formula; symmetry; case; method; longitudinal speed of sound in a polycrystal [km/s]; transverse speed of sound in a polycrystal [km/s]; elastic Debye temperature [K]
V6PdPt; Pm-3; -; MACE-MPA-0 (machine-learned potential); 5.524; 2.864; 397.4
alpha′-Ag3In; -; -; PET-OMAD-S (machine-learned potential); 3.448; 1.431; 184.8
cesium sodium scandium chloride double perovskite; Fm-3m; in the unit cell of Cs2NaTbCl6; PET-OMat-S (machine-learned potential); 2.798; 1.614; 167.0
ordered Mg0.4Cd0.4Zn0.2S; Imm2; -; PBEsol; 4.955; 2.331; 275.9
Ni3Cd; I4/mmm; in the unit cell of Ni3Ga; PBEsol; 6.099; 2.648; 400.6
BaGe2; I4/mmm; -; PBEsol; 3.566; 1.858; 211.3
Mn6FeGaO2; Fm-3m; -; PET-OMat-S (machine-learned potential); 4.752; 2.660; 348.7
Fr2KInCl6; Fm-3m; -; PET-MAD-S 1.6 (machine-learned potential); 2.895; 1.527; 158.7
B4AlP3As2; Imm2; -; PBEsol; 8.593; 5.322; 725.3
P2Ir2O7; Fd-3m; -; MACE-MPA-0 (machine-learned potential); 6.331; 3.402; 512.4
SrPbGe2O6; Fm-3m; -; WC; 6.630; 3.934; 579.0
Fe3Ir; P4/mmm; -; PBEsol; 5.447; 2.891; 417.2
Mg2GdCu; I4/mmm; -; PBEsol; 3.644; 1.736; 213.9
Cs2ThBr6; Fm-3m; -; MACE-MPA-0 (machine-learned potential); 1.804; 1.019; 96.01
ZrMo2Mn; F-43m; -; PET-OMat-S (machine-learned potential); 5.406; 2.648; 353.0
Ni7Hg; Fm-3m; -; MACE-MPA-0 (machine-learned potential); 5.199; 2.756; 399.4